Ti3NiIr2GaAl2 [Amm2] by DFT-r2SCAN => Ti-3d N(EF) per eV per Ti atom 0.26, Ni-3d N(EF) per eV per Ni atom 0.22, Ir-5d N(EF) per eV per Ir atom 0.064, Ga-4s N(EF) per eV per Ga atom 0.006, Ga-4p N(EF) per eV per Ga atom 0.10, Al-3p N(EF) per eV per Al atom 0.11
CaMg₂Au₂Ga₂ [R-3m, rhombohedral] by DFT-r2SCAN => Ca-3d N(EF) per eV per Ca atom 0.38, Au-5d N(EF) per eV per Au atom 0.073, Ga-4s N(EF) per eV per Ga atom 0.033, Ga-4p N(EF) per eV per Ga atom 0.58